First-principles data

palladium ditelluride (PdTe2) (space group P-3m1) by r2SCAN+rVV10 -> theoretical band gap of the free-standing monolayer 0.24 eV
zinc phosphorus triselenide (Zn2P2Se6) (space group R-3) by r2SCAN+rVV10 -> theoretical band gap of the free-standing monolayer 1.88 eV